Cr3+-activated Rb2NaScF6 / embedded-cluster CASCI(3,5) on r2SCAN orbitals / ²E level 1.970 eV / Franck–Condon excitation energy of the ⁴T_2 state 1.696 eV / energy of the emitted photon 1.343 eV